Computed values

When the (101̄1) rhombohedral Pt₂Sn₃ surface in R3̄c (5.6 Å slab) is calculated with PBEsol, the E_vac − EF is 4.51 eV.

When the (001) surface of GeO2 in C2/m (10.5 Å film) is calculated with HSE06, the electron affinity (EA) is 5.02 eV.

When hexagonal Ba₂AuCuAs₂ in P6̄m2 is calculated with SG4 (remark: doubtful: it includes the strain energy of another functional's geometry), the enthalpy of formation is -0.81 eV/atom.

We ran PBEsol on a (110)-cut slab of Y₃ZnGa₂ (slab thickness of about 10 Å) and found that its D(E) averaged from about 0.2 eV below to about 0.2 eV above EF is 0.735 states/eV per atom.

We ran r2SCAN on Y3NbRu4 in P4/mmm and found that its D(E) averaged from about 0.2 eV below to about 0.2 eV above EF is 0.390 states/eV per atom.

When cadmium substituting for aluminum (Cd_Al) (next to 1 C and 3 N) in rhombohedral Al₆C₃N₂ in R3̄m (1 of 18 replaced) is calculated with PET-OMAD-S (machine-learned potential), the substitution energy E_sub is 3.14 eV.

When rocksalt AgBr is calculated with MN12-L, the calculated largest energy gap near the Fermi level is 1.032 eV and the calculated E_LUMO − E_HOMO is 1.032 eV. Measurements on it find a band gap of 2.68 eV (indirect).

We ran PBEsol on a (100)-cut slab of CaIrSn (roughly 11 angstroms thick, using the ordered phase's crystallographic axes) and found that its calculated energy band gap is 0.00 eV.